First-principles data

| formula | symmetry | system | theory | result | measured |
|---|---|---|---|---|---|
| GdNbO4 | C2/c | - | DD-PBE0 | net magnetic moment μ 1.2 Bohr magnetons per atom | - |
| BaCo2Si | P63/mmc | -2.4% biaxial strain in the (0001) plane | PBEsol | density of states N(E) averaged over approximately E$_{F}$ ± 0.2 eV 1.211 states/eV per atom; DOS spin polarization near E$_{F}$ -51.35 %; maximum spin magnetic moment on a single atom 0.566 μ_B; magnetocrystalline anisotropy energy density (positive for an easy axis) -0.163 MJ/m³; element-resolved orbital moment for the most magnetic element 0.022 μ_B; strain energy per atom 17.71 meV atom⁻¹ | - |
| titanium diboride | P6/mmm | on the lattice of InB2 | HSE06 | calculated E$_{g}$ 0.0 eV | unstrained TiB2 (phase not stated): band gap = 0 eV (a metal, no gap) |
| MgTlO6I | P312 | - | r²SCAN | bulk modulus K 132 GPa | - |
| OsTlCl$_{6}$ | R$\bar{3}$m | - | HSE06 | maximum spin magnetic moment on a single atom 2.105 μ_B | - |
| Cs$_{2}$InF$_{5}$ | P4/mmm | -1.5% biaxial strain in the (001) plane | r²SCAN | average volume per atom 23 Å3/atom | - |
| SrPtGa | P2$_{1}$3 | - | r²SCAN | reflectance at 589 nm 44.87 %; refractive index at 589 nm 2.672; extinction coefficient at 589 nm 2.429; refractive index at 193 nm 1.407; extinction coefficient at 193 nm 1.129 | - |
| Ti5Al2C3 | R-3m | +1% biaxial strain in the (11-20) plane | PBEsol | average volume per atom 13 Å3/atom | - |
| CaO$_{6}$I$_{2}$ | C2/c | - | PBEsol | electron band mass 0.79 m0 | - |
| Ag$_{2}$HgGeSe$_{2}$Te$_{2}$ | C2 | - | PBEsol | total energy with respect to the Fmm2-ordered phase -3.689 meV atom⁻¹ | - |
| In$_{3}$Al$_{3}$P$_{2}$As$_{4}$ | P3m1 | +1.5% biaxial strain in the (0001) plane, other dimensions held | HSE06 | calculated direct band gap 1.254 eV; m$_{h}$* (harmonic average over directions) 0.216 m0; strain energy per atom 5.648 meV atom⁻¹; average in-plane stress (σ$_{xx}$ + σ$_{yy}$)/2 (tensile > 0) 2.405 GPa | - |
| Sn$_{7}$S$_{2}$Se$_{2}$Te$_{3}$ | C2/m | - | PET-OMat-S (machine-learned potential) | heat of formation -0.4 eV atom⁻¹ | - |